Calculated properties

crystal, space group, case, functional, remark, result, experimental value
Ni₂AuSn₄ intermetallic, #166, "(11-20) slab, 8.4 Å slab", r²SCAN, -, surface energy 0.91 J m⁻², -
anti-CdCl2-type caesium oxide(11-20), -, 8.3 Å slab, r²SCAN, -, electron affinity χ 0.97 eV, Cs2O (R-3m): electron affinity = 0.6 eV
yttrium scandium aluminum nitride YScAl₂N₄, #10, "Ti_{Sc}, 1-in-4 replacement", PBEsol, -, substitution energy 0.74 eV, -
lithium ruthenium tin oxide Li₂RuSnO₆, #34, -, PBEsol, -, volume per atom 10.8 Å³/atom, -
cadmium zinc selenide Cd₂ZnSe₃, -, "(110)-oriented slab, ~8 Å thick ({21-30} of the parent hexagonal lattice), outermost Se replaced by Te", HSE12, -, theoretical band gap Eg 2.90 eV, -
CuBiSF₂(110), #63, 7.3 Å slab, HSE06, -, E_vac − E_VBM 6.49 eV, -
Ca₂Pd intermetallic, #189, "(10-10) slab, 6.8 Å slab", r²SCAN+SOC, -, E_vac − E_VBM 2.72 eV, -
C15b YbCu₄In, -, "neutral In_{Yb}, 24-atom supercell, referenced to the pure elements", AM05, doubtful: it includes the strain energy of another functional's geometry, energy of formation 1.60 eV, -
Y₆Rh₅Cu intermetallic, #65, "(010) slab, 14.3 Å slab", PBEsol, -, theoretical band gap Eg 0.00 eV, -
hafnium niobium titanium carbide Hf₃NbTi₂C₆, #12, "neutral V_{Ti}, 24-atom supercell, referenced to the pure elements", r²SCAN, -, energy of formation 9.00 eV, -
rock-salt TiC, Fm-3m, "Ca substituting for Ti, 1 in 16", HSE06, -, substitution energy 6.70 eV, -
thortveitite-type indium disilicate, -, "Ru_{In}, 1-in-6 replacement", DD-r²SCANH, -, theoretical largest spacing between adjacent energy levels near the Fermi level 4.505 eV; theoretical gap between the highest occupied and lowest unoccupied levels 4.505 eV; total spin magnetic moment of the cell 1 μ_B; maximum local spin moment 0.755 μ_B, -